First-principles data

Rb2PtF6 (Fm-3m) by DFT-PBEsol => softest optical mode frequency at q = 0 (negative if unstable) 48.05 cm-1